Simulation summary

Al2GaNiRh2Ti3 (space group Amm2, orthorhombic), point defect Ni_Ti^0 (site 2 of 2), 27-atom cell
functional: DFT (r2SCAN)
average outward relaxation of the first-neighbor shell around the defect: -0.048 Å
maximum atomic displacement in the host lattice: 0.192 Å

Te2Se (space group R3m, rhombohedral), point defect V_Te^0 (6-fold site), 48-atom cell
functional: r2SCAN+D3(BJ)
average outward relaxation of the first-neighbor shell around the defect: -0.408 Å
maximum atomic displacement in the host lattice: 2.555 Å